DFT results

- ZnCdIn2Al2O8 (Imm2, orthorhombic): PBE mixing energy relative to CdInAlO4 and ZnInAlO4 in the Imma structure 9.846 meV per atom